Calculated properties

- PtTeCl2 (P21/m, monoclinic): DSH calculated lowest direct band-gap energy E_dir 2.579 eV